| crystal | symmetry | functional | electron effective mass m* [m0] | experiment |
|---|---|---|---|---|
| anatase-type SnO2 | I41/amd | r²SCAN | 0.25 | SnO2 (P42/mnm): electron mass 0.3 m_e (density-of-states) |